r2SCAN+U gives Ba2Ni(BO3)2 (C2/m) (at 300 K) a phonon thermal conductivity in the a direction inside one 100 nm grain of 2.9 W/mK, a κ_L ∥ b (within one 100 nm grain) of 2.8 W/mK and a κ_L along c in a single 100 nm grain of 1.8 W/mK.